Crystal & Space group & System & Functional & Cell volume per atom [Å³ per atom] \\
\hline
ordered GaP$_{0.25}$As$_{0.25}$Sb$_{0.5}$ & No. 25 & - & HISS+SOC & 24.6 \\
CaAlGeH & No. 156 & - & HSE & 17.8 \\
BeCd$_{3}$SeTe$_{3}$ & No. 25 & - & MS-PBEl & 30.4 \\
HSbS$_{2}$ & No. 12 & - & vdW-DF3-opt1 & 20.3 \\
aluminum telluride (AlTe) & No. 12 & - & DFT-LDA & 24.0 \\
CaSe2 & C2/c & - & r²SCAN & 25.9 \\
ordered Mg$_{0.25}$Hg$_{0.5}$Zn$_{0.25}$S & No. 160 & - & optB88-vdW & 24.0 \\
Y2ZrIn2 & Immm & - & r²SCAN & 27.3 \\
lanthanum scandium sulfide (LaScS$_{2}$) & No. 166 & - & HSE & 21.0 \\
Li$_{2}$CdIn intermetallic & No. 216 & - & rSCAN & 19.0 \\
LiPF$_{6}$ & No. 225 & - & vdW-DF3-opt1 & 11.9 \\
strontium calcium arsenide (SrCa$_{2}$As$_{2}$) & No. 164 & -1.2% biaxial strain parallel to (0001) & GGA-PBEsol & 29.4 \\